Task: estimate the r2SCAN+SOC result for PdTeO$_3$ [C2/m, no. 12].
Answer: valence-band spin splitting Δ$_v$ 0.00 meV, VB spin-splitting coefficient α 0.00 eV Å, spin splitting Δ$_{CB}$ 0.00 meV and conduction band spin splitting parameter α$_c$ 0.00 eV Å

Task: estimate the r2SCAN+SOC result for Tl5InO4 [C2/m].
Answer: valence-band spin splitting Δ$_v$ 0.00 meV, VB spin-splitting coefficient α 0.00 eV Å, spin splitting Δ$_{CB}$ 0.00 meV and conduction band spin splitting parameter α$_c$ 0.00 eV Å

Task: estimate the r2SCAN+SOC result for KGaHfCl6 [P-31c].
Answer: valence-band spin splitting Δ$_v$ 0.00 meV, VB spin-splitting coefficient α 0.00 eV Å, spin splitting Δ$_{CB}$ 0.00 meV and conduction band spin splitting parameter α$_c$ 0.00 eV Å

Q: What does r2SCAN+SOC give for CaZnGe$_2$N$_4$ [I$\bar{4}$, no. 82]?
A: The valence-band spin splitting Δ$_v$ is 0.00 meV and the spin splitting Δ$_{CB}$ is 0.00 meV.

Task: estimate the r2SCAN+SOC result for Sr$_2$PbS$_3$ [Immm, no. 71].
Answer: valence-band spin splitting Δ$_v$ 0.00 meV, VB spin-splitting coefficient α 0.00 eV Å, spin splitting Δ$_{CB}$ 0.00 meV and conduction band spin splitting parameter α$_c$ 0.00 eV Å

Task: estimate the r2SCAN+SOC result for Pb$_2$Ge(SeO$_3$)$_4$ [P2$_1$/c, no. 14].
Answer: valence-band spin splitting Δ$_v$ 0.00 meV, VB spin-splitting coefficient α 0.00 eV Å, spin splitting Δ$_{CB}$ 0.00 meV and conduction band spin splitting parameter α$_c$ 0.00 eV Å

Q: What does r2SCAN+SOC give for LaAgSe$_2$ [R$\bar{3}$m, no. 166]?
A: The valence-band spin splitting Δ$_v$ is 0.00 meV, the VB spin-splitting coefficient α is 0.00 eV Å, the spin splitting Δ$_{CB}$ is 0.00 meV and the conduction band spin splitting parameter α$_c$ is 0.00 eV Å.

Q: What does r2SCAN+SOC give for RbUTaO$_6$ [Imma, no. 74]?
A: The valence-band spin splitting Δ$_v$ is 0.00 meV, the VB spin-splitting coefficient α is 0.00 eV Å, the spin splitting Δ$_{CB}$ is 0.00 meV and the conduction band spin splitting parameter α$_c$ is 0.00 eV Å.

Task: estimate the r2SCAN+SOC result for BaBiO$_3$ [R3, no. 146].
Answer: valence-band spin splitting Δ$_v$ 1 meV, spin splitting Δ$_{CB}$ 6 meV and conduction band spin splitting parameter α$_c$ 0.07 eV Å

Q: What does r2SCAN+SOC give for K2Mg(H2P2O7)2·2H2O [P-1]?
A: The valence-band spin splitting Δ$_v$ is 0.00 meV, the VB spin-splitting coefficient α is 0.00 eV Å, the spin splitting Δ$_{CB}$ is 0.00 meV and the conduction band spin splitting parameter α$_c$ is 0.00 eV Å.

Q: What does r2SCAN+SOC give for Cs$_3$Au$_2$Br [Immm, no. 71]?
A: The valence-band spin splitting Δ$_v$ is 0.00 meV, the VB spin-splitting coefficient α is 0.00 eV Å, the spin splitting Δ$_{CB}$ is 0.00 meV and the conduction band spin splitting parameter α$_c$ is 0.00 eV Å.

Task: estimate the r2SCAN+SOC result for Tl$_3$Pb$_2$SbS$_6$ [C2/m, no. 12].
Answer: valence-band spin splitting Δ$_v$ 0.00 meV, VB spin-splitting coefficient α 0.00 eV Å, spin splitting Δ$_{CB}$ 0.00 meV and conduction band spin splitting parameter α$_c$ 0.00 eV Å